DFT results

[DFT-r2SCAN] dibismuth trisulfate (C2/c): hole effective mass along the b axis = 2.1 m_0, m_h* (13° from c) = 3.4 m_0, effective hole mass along a direction tilted 13° from the normal to the b–c plane = 7.2 m_0
[DFT-r2SCAN] BiGaO3 (P21/c): effective hole mass along a direction tilted 8° from the normal to the b–c plane = 1.4 m_0, m_h* (8° from c) = 5.4 m_0, hole effective mass along the b axis = 6.8 m_0
[DFT-r2SCAN] SrMgHgF6 (P-31c): in-plane (ab) hole effective mass = 17 m_0, hole effective mass along the c axis = 28 m_0
[r²SCAN+U] alpha-ferric fluoride: in-plane (ab) hole effective mass = 2.8 m_0, hole effective mass along the c axis = 2.7 m_0
[DFT-r2SCAN] EuAl3(BO3)4 (C2): hole effective mass along the b axis = 5.1 m_0, m_h* (24° from c) = 6.3 m_0, effective hole mass along a direction tilted 24° from the normal to the b–c plane = 15 m_0
[DFT-r2SCAN] CsAu(NH3) (C2/c): hole effective mass along the b axis = 0.38 m_0, hole eff. mass (a direction) = 0.56 m_0, out-of-plane hole effective mass (⊥ ab) = 47 m_0
[r²SCAN+rVV10] SrThP2 (R-3m): in-plane (ab) hole effective mass = 0.53 m_0, hole effective mass along the c axis = 0.89 m_0
[r²SCAN+U] SrNi2TeO6 (R3): in-plane (ab) hole effective mass = 42 m_0